monoclinic Sr₃CoO₆ (No. 12), keeping the Ba₃CoO₆ lattice | GGA-PBEsol | total magnetic moment per atom 0.30 μB per atom
monoclinic CoCu₃ (No. 12) | r²SCAN | total magnetic moment per atom 0.46 μB per atom
hexagonal Ni₃N (No. 187) | GGA-PBEsol | total magnetic moment per atom 0.14 μB per atom
tetragonal Ba₂SrRuO₆ (No. 87) | GGA-PBEsol (remark: not the ground state) | total magnetic moment per atom 0.20 μB per atom
rhombohedral LiLa₂FeO₆ (No. 148) | GGA-PBEsol (remark: not the ground state) | total magnetic moment per atom 0.30 μB per atom
MgMnO3 (R-3) | GGA-PBEsol (remark: not the ground state) | total magnetic moment per atom 0.60 μB per atom
Ba2IrZnO6 (Fm-3m), +2% biaxial strain in the (001) plane | PBEsol+SOC (remark: not the ground state) | total magnetic moment per atom 0.18 μB per atom
trigonal SrGdAu₂Ga₂ (No. 164) | LDA | total magnetic moment per atom 1.18 μB per atom
rhombohedral DyY₂Si₆ (No. 166) | GGA-PBEsol | total magnetic moment per atom 0.48 μB per atom
tetragonal Na₂MnSnS₄ (No. 82), +3% (001) biaxial strain, out-of-plane dimension fixed | PBE0 | total magnetic moment per atom 0.00 μB per atom
trigonal WTiS₃Te (No. 156) | LDA | total magnetic moment per atom 0.00 μB per atom
orthorhombic Sc₂CoIn (No. 65) | r²SCAN (remark: doubtful: it relaxed to a cell whose proportions differ from the given one's by over 8%) | total magnetic moment per atom 0.24 μB per atom
trigonal Re₃MoSe₂Te₆ (No. 156) | HSE | total magnetic moment per atom 0.20 μB per atom
TiMoS2Te2 (P-6m2) | rVV10 | total magnetic moment per atom 0.04 μB per atom
MnNiPdSe6 (P312) | r²SCAN (remark: not the ground state) | total magnetic moment per atom 0.34 μB per atom
rhombohedral Y₂CrN (No. 166), (0001) biaxial strain, ε = +3% | rSCAN | total magnetic moment per atom 0.78 μB per atom
stannite Cu₂MnSnSe₄ (No. 121), (001) biaxial strain, ε = -1% | r²SCAN | total magnetic moment per atom 0.62 μB per atom
tetragonal Rh₁₀NiPt (No. 139) | GGA-PBEsol | total magnetic moment per atom 0.07 μB per atom
tetragonal GdAg₂Si₂ (No. 139) | GGA-PBEsol | total magnetic moment per atom 0.00 μB per atom
tetragonal Ag₂MnSnSe₄ (No. 121) | r²SCAN | total magnetic moment per atom 0.62 μB per atom
cubic MoRu (No. 221) | MS0 | total magnetic moment per atom 0.52 μB per atom
NiSnF6 (R-3), -2% uniaxial strain along [0001] | DD-r2SCANH | total magnetic moment per atom 0.25 μB per atom
triclinic ZnCuP₂O₇ (No. 1) | HSE | total magnetic moment per atom 0.09 μB per atom
trigonal MnGa₂S₄ (No. 164) | rVV10 (remark: not the ground state) | total magnetic moment per atom 0.70 μB per atom